Q: What does DFT (r2SCAN) give for Rb<sub>2</sub>KTaSe<sub>4</sub> in P-1?
A: The density is 3.85 g/cm³ and the cohesive energy is 3.88 eV/atom.

Q: What does DFT (r2SCAN) give for Ba<sub>3</sub>Mn<sub>4</sub>Rh<sub>2</sub>As<sub>6</sub> in I4/mmm?
A: The density is 6.27 g/cm³, the energy above competing phases is 7 meV/atom, the cohesive energy is 4.11 eV/atom and the states at Fermi level is 0.44 per eV per atom.

Task: estimate the DFT (r2SCAN) result for TiWN<sub>2</sub> in P6<sub>3</sub>/mmc.
Answer: density 11.01 g/cm³, cohesive energy 6.53 eV/atom and states at Fermi level 0.509 per eV per atom

Q: What does DFT (r2SCAN) give for Rb2PbCl6 in Fm-3m?
A: The density is 3.60 g/cm³, the energy above competing phases is -46 meV/atom and the cohesive energy is 2.91 eV/atom.

Task: estimate the DFT (r2SCAN) result for CsP<sub>2</sub>N<sub>3</sub>F<sub>2</sub> in P31m.
Answer: density 3.60 g/cm³ and cohesive energy 4.47 eV/atom

Task: estimate the r2SCAN+D4 result for WAsOF7 in P1.
Answer: density 4.53 g/cm³ and energy above competing phases 17 meV/atom

Q: What does r2SCAN+U give for TiTcO<sub>4</sub> in P2<sub>1</sub>/c?
A: The density is 5.43 g/cm³ and the energy above competing phases is 11 meV/atom.

Q: What does r2SCAN+rVV10 give for barium hexafluorohafnate (BaHfF<sub>6</sub>) in Cmme?
A: The density is 6.15 g/cm³ and the cohesive energy is 6.00 eV/atom.

Task: estimate the r2SCAN+U result for Al<sub>2</sub>V<sub>3</sub>O<sub>6</sub> in C2/m.
Answer: density 4.75 g/cm³ and energy above competing phases 118 meV/atom

Task: estimate the DFT-PBE result for CaThAs<sub>2</sub>S<sub>2</sub> in Pm.
Answer: density 5.87 g/cm³, energy above competing phases 23 meV/atom and cohesive energy 4.86 eV/atom

Q: What does r2SCAN+U give for Ba<sub>3</sub>Fe<sub>2</sub>O<sub>5</sub> in Immm?
A: The density is 5.95 g/cm³ and the energy above competing phases is 19 meV/atom.

Task: estimate the DFT (r2SCAN) result for La2CrRuO6 in P21/c.
Answer: density 7.18 g/cm³ and cohesive energy 6.25 eV/atom